Simulation summary

r2SCAN+U gives K2NiF4 (I4/mmm) an electron mass (in the ab plane) of 3.2 m_e.
r2SCAN+U gives RbMoF4 (P21/c, no. 14) an electron mass (along b) of 0.87 m_e and an electron mass (along c) of 1.1 m_e.
r2SCAN+U gives α-chromium phosphate an electron mass (along c) of 2.5 m_e and an electron mass (along a) of 4.1 m_e.
r2SCAN+rVV10 gives Ba3CeInS6 (R-3c, no. 167) an electron mass (in the ab plane) of 42 m_e and an electron mass (along c) of 20 m_e.
r2SCAN meta-GGA predicts that lanthanum phosphate (I41/a, no. 88) has an electron mass (in the ab plane) of 40 m_e.
r2SCAN+rVV10 gives metaarsenous acid (Pna21, no. 33) an electron mass (along c) of 0.76 m_e, an electron mass (along a) of 2.8 m_e and an electron mass (along b) of 3.4 m_e.
r2SCAN+rVV10 predicts that BiCuF6 (C2/m, no. 12) has an electron mass (at 2° from the normal to the bc plane) of 7.4 m_e, an electron mass (at 2° from c) of 11 m_e and an electron mass (along b) of 14 m_e.
r2SCAN+rVV10 predicts that C11H12N4S2 (P-1) has an electron mass (at 8° from c) of 1.6 m_e, an electron mass (at 14° from the normal to the bc plane) of 4.0 m_e and an electron mass (at 7° from the normal to the ac plane) of 15 m_e.
r2SCAN+rVV10 gives C20H13BrO5 (P-1, no. 2) an electron mass (along a) of 4.5 m_e and an electron mass (at 8° from c) of 15 m_e.
r2SCAN+rVV10 gives FrICl2 (R-3m, no. 166) an electron mass (in the ab plane) of 3.8 m_e and an electron mass (along c) of 0.40 m_e.
r2SCAN+rVV10 gives BaAl2Br8 (P2/c, no. 13) an electron mass (at 3° from c) of 0.34 m_e, an electron mass (along b) of 0.50 m_e and an electron mass (at 3° from the normal to the bc plane) of 0.89 m_e.
r2SCAN meta-GGA gives Rb2Zn2Si8O19 (C2) an electron mass (at 3° from a) of 0.50 m_e, an electron mass (along b) of 0.51 m_e and an electron mass (at 3° from the normal to the ab plane) of 0.60 m_e.
r2SCAN meta-GGA predicts that SrHBr (P4/nmm) has an electron mass (in the ab plane) of 0.45 m_e and an electron mass (along c) of 0.88 m_e.
r2SCAN+rVV10 gives CaAgSb (P63mc, no. 186) an electron mass (in the ab plane) of 0.29 m_e and an electron mass (along c) of 0.89 m_e.
r2SCAN meta-GGA gives ordered VIrGe0.5Si0.5 (Pm, no. 6) an electron mass (along [101]) of 0.45 m_e, an electron mass (along [10−1]) of 0.48 m_e and an electron mass (along b) of 0.48 m_e.
r2SCAN+rVV10 gives Fr4KP4 (Cm) an electron mass (at 6° from c) of 0.45 m_e, an electron mass (along b) of 3.0 m_e and an electron mass (at 6° from the normal to the bc plane) of 5.8 m_e.